Simulation summary

| compound | case | functional | remark | segregation energy from the film's middle (negative if favorable) [eV per Dy] |
|---|---|---|---|---|
| free-standing HfO2 slab (parent phase: polar orthorhombic Pca21, orientation: (001), cation layers: 6) | c as the polar axis, (1×2) cell, adsorbates: 2 OH⁻ (positive face) and 2 H⁺ (negative face), defects per 52 Å² cell: 2 Dy_Hf and 1 V_O, dopant site: outermost cation layer at the negative polar face | LDA on r²SCAN+rVV10 geometries | the same calculation in r2SCAN+rVV10 missed its lab check; the doped film is only metastable with the dopants in the middle | -0.437 |